Computed values

| Crystal | Space group | Functional | Average first-shell bond length around the Co site [Å] |
|---|---|---|---|
| HfCo3Si4 | Pm, #6 | GGA-PBEsol | 2.360 |
| Nb2CrMn3Co6 | C2/m | GGA-PBEsol | 2.644 |